| crystal | symmetry | method | volume [Å^3/atom] |
|---|---|---|---|
| TaSnS3Se | P3m1 | PBE+D3(BJ) | 21.4 |